DFT results

an α-In2Se3-type monolayer of GaInTe3 (Te-Ga-Te-In-Te from the bottom), the polar form is the one with its fourfold metal below, in the reversed form with its fourfold metal above, on the polar form's lattice | r2SCAN+rVV10 (remark: not checked against measurements; the reversed form is unstable) | min. Ga-Te bond length (Ga CN 6): 2.78 Å | d_max(Ga–Te) for 6-coordinated Ga: 2.97 Å | min. In-Te bond length (In CN 4): 2.73 Å | d_max(In–Te) for 4-coordinated In: 2.82 Å